{"formula": "ZrTiO2", "sg": "P321", "xc": "r2SCAN+rVV10", "density of states N(E) averaged over approximately EF ± 0.4 eV [states/eV per atom]": 0.127}
{"formula": "Zr2SnPtS8", "sg": "C2/m", "case": "sheet, 2 layers", "xc": "optB88-vdW", "cleavage energy [J m-2]": 0.39}
{"formula": "Ni2GeSi", "sg": "P21/m", "xc": "PET-OMat-S (machine-learned potential)", "remark": "without LO-TO splitting", "maximum zone-center phonon frequency (no LO-TO splitting) [cm^-1]": 374}
{"formula": "HfTi2N3", "sg": "Immm", "case": "(0 0 1) surface plane, thickness t = 18.5 Å", "xc": "LDA", "work function Φ [eV]": 3.64}